DFT results

formula; space group; system; theory; volume per atom [Å3/atom]
Zr3N2; R-3c, rhombohedral; -; GAM; 14.7
Be2SnZn2Se5; Imm2, orthorhombic; -; DFT (r2SCAN); 22.3
CsKAg2O4; C2; -1% biaxial strain in the (001) plane; DFT (r2SCAN); 22.4
RuRh4Ti5; P4/mmm, tetragonal; -; HSEsol; 14.2
BaAg2Sn3; P6/mmm; -; vdW-DF3-opt1; 26.4
MgPb2SSe2; Cmc21; -; DFT (r2SCAN); 27.6
La3Zn2Ga; P4/mmm, tetragonal; -; DFT (PBEsol); 25.2
SrPb2Te3; P-3m1, trigonal; -; hybrid DFT (HSE06); 35.8
MgCdZn5Se7; R3m, rhombohedral; -; DFT (PBEsol); 23.6
CsKPdO2; C2/m, monoclinic; -; MACE-MPA-0 (machine-learned potential); 20.4
La3LuAu4O4; I4mm; -; DFT (PBEsol); 19.0
ordered Al0.5Ga1.5Se3; P1, triclinic; -; hybrid DFT (HSE06); 25.6